Within PET-OMAD-S (machine-learned potential), SrInSn4 [Immm] is found to have an E_f of -0.32 eV atom⁻¹.
La₂SbO₂ [#139] was studied in OFR2 (remark: doubtful: it includes the strain energy of another functional's geometry), where its E_f equals -2.84 eV atom⁻¹.
Within DFT-PBEsol, VTiC [#119] is found to have an E_f of -0.55 eV atom⁻¹.
Within OFR2, GaAlCoIr₂HfTi₂ [#24] (remark: doubtful: it includes the strain energy of another functional's geometry) is found to have an E_f of -0.65 eV atom⁻¹.
Within hybrid DFT (HSE06), a 2D sheet of PtCoSe₄ [#10] (1-layer-thick film) (remark: doubtful: it includes the strain energy of another functional's geometry) is found to have an E_f of -0.33 eV atom⁻¹.
Within MACE-MPA-0 (machine-learned potential), Pt4CuSn [C2/m] is found to have an E_f of -0.23 eV atom⁻¹.
Ni₂SrSi₂ [#139] was studied in DFT-PBEsol, where its E_f equals -0.61 eV atom⁻¹.
Pt₈Ge [#139] was studied in DFT-PBEsol, where its E_f equals -0.11 eV atom⁻¹.
ZrHfCSb [#164] was studied in BEEF-vdW (remark: doubtful: it includes the strain energy of another functional's geometry), where its E_f equals -0.78 eV atom⁻¹.
Within r²SCAN+D3(BJ)-ATM, Sn₄Zn₂Sr₃ [#12] is found to have an E_f of -0.60 eV atom⁻¹.
FrPbCO3F [P-6m2] was studied in r²SCAN+rVV10, where its E_f equals -1.94 eV atom⁻¹.
Within DFT-PBEsol, InZn₆SrBa [#156] is found to have an E_f of -0.19 eV atom⁻¹.
Pb2SeTe [P4/nmm] was studied in vdW-DF-cx, where its E_f equals -0.45 eV atom⁻¹.
Within MACE-MPA-0 (machine-learned potential), In5GaP4Sb2 [Cm] is found to have an E_f of -0.18 eV atom⁻¹.
Ta₂SrBa₅N₆ [#38] was studied in BLYP (remark: doubtful: it includes the strain energy of another functional's geometry), where its E_f equals -1.19 eV atom⁻¹.
Within DFT-PBEsol, Sn₂Ir₂Ba [#139] is found to have an E_f of -0.41 eV atom⁻¹.
AsS₂ [#4] was studied in PET-OMat-S+D3(BJ) (machine-learned potential), where its E_f equals -0.20 eV atom⁻¹.
Within r²SCAN+rVV10+SOC, PtTiSe₄ [#12] (remark: doubtful: it includes the strain energy of another functional's geometry) is found to have an E_f of -0.83 eV atom⁻¹.
InZnPO [#26] was studied in DFT (r2SCAN), where its E_f equals -0.87 eV atom⁻¹.
B1 silver chloride was studied in DFT (r2SCAN), where its E_f equals -0.62 eV atom⁻¹. As measured, it has a formation enthalpy of -127 kJ/mol, or -0.6581 eV/atom (cubic, 298 K).
TiCdInCl₆ [#149] was studied in PET-OMat-S (machine-learned potential), where its E_f equals -1.44 eV atom⁻¹.
Within DFT (LDA), ordered In₀.₆Al₀.₄As [#12] (remark: doubtful: it includes the strain energy of another functional's geometry) is found to have an E_f of -0.15 eV atom⁻¹.
Within DFT-PBEsol, Co₄FeSi₃ [#65] is found to have an E_f of -0.55 eV atom⁻¹.
Within MACE-MPA-0 (machine-learned potential), Bi2OS2 [Cmc21] (remark: doubtful: it relaxed to a cell whose proportions differ from the given one's by over 8%) is found to have an E_f of -0.69 eV atom⁻¹.